With DFT (r2SCAN), we obtain for Mg₄P₆N₁₂Se (I4̄3m) a density-of-states mass of conduction electrons of 0.47 m_0, a conduction band effective density of states N_c at 300 K of 8e+18 cm⁻³, an energy distance from the lowest conduction band to the next of 0.56 eV, an effective mass of holes of 7.2 m_0, a density of states effective mass of holes of 18 m_0 and a 300 K effective density of valence-band states N_V of 2e+21 cm⁻³.
With r2SCAN+U, we obtain for CuFe₃(PO₄)₄ (Pm) a density-of-states mass of conduction electrons of 2.9 m_0, a conduction band effective density of states N_c at 300 K of 1.3e+20 cm⁻³, a CB1–CB2 separation within the CBM spin channel of 0.83 eV, an E_CBM(opposite spin) − E_CBM of 2.11 eV, an effective mass of holes of 7.5 m_0 and a density of states effective mass of holes of 7.7 m_0.